First-principles data

LAK on r²SCAN geometries run on InGaZnO₄ in a low-density amorphous state at 4.75 g/cm³, O atom (bonded to 2 In and 1 Zn; 3.04 Å from the defect) at an O vacancy holding two H (charge 0; as two H on metals; the missing O was bonded to 2 In and 1 Ga; nearest metals Ga at 1.9 Å, In at 2.3 Å, In at 2.3 Å, In at 3.5 Å and Zn at 4.0 Å) (remark: such values missed their lab check; a learned potential made the glass) finished: quadrupole coupling C_Q of ¹⁷O = 4.38 MHz